Calculated properties

DFT-PBEsol run on lone Bi adatom at a square-microfaceted A step on Cu(111) (remark: the same calculation in r2SCAN+rVV10 missed its lab check on barriers) finished: upper-terrace surface diffusion activation energy, hop mechanism = 0.043 eV, barrier to adatom hopping along the ascending step edge, on the lower terrace side = 0.257 eV, step-descent barrier by hopping, from the upper step edge = 0.627 eV, Ehrlich-Schwoebel (ES) barrier, hopping mechanism, as descent saddle minus terrace saddle = 0.505 eV, step-down diffusion barrier via atomic exchange, relative to the upper-edge site = 0.237 eV, Ehrlich–Schwöbel barrier via atomic exchange (saddle-point energy at the step minus that on the terrace) = 0.115 eV
DFT-PBEsol run on a single Sb adatom at a B step (with a triangular microfacet) of Ir(111) (remark: the same calculation in r2SCAN+rVV10 missed its lab check on barriers) finished: upper-terrace surface diffusion activation energy, hop mechanism = 0.310 eV, barrier to adatom hopping along the ascending step edge, on the lower terrace side = 0.689 eV, step-descent barrier by hopping, from the upper step edge = 0.623 eV, Ehrlich-Schwoebel (ES) barrier, hopping mechanism, as descent saddle minus terrace saddle = 0.115 eV